Calculated properties

compound; symmetry; case; method; result
trigonal Mn4Sn2CN; P-3m1, trigonal; -; SCAN; total magnetic moment per atom 1.16 μB per atom
hexagonal Mg2LaTe3F; P-6m2, hexagonal; +1.6% biaxial strain in the (0001) plane; GGA-PBEsol; strain perpendicular to the (0001) plane -1.058 %
orthorhombic CrFePtNi; Pmm2, orthorhombic; +0.75% biaxial strain in the (100) plane; MACE-MPA-0 (machine-learned potential); volume 13.0 A^3/atom
ZrMn2; Fd-3m; on the lattice of ZrV2; GGA-PBE; "average nearest-neighbor distance ⟨d_NN⟩ 2.751 angstrom; mean distance d_avg of the 6 nearest atoms from the Mn site 2.601 angstrom"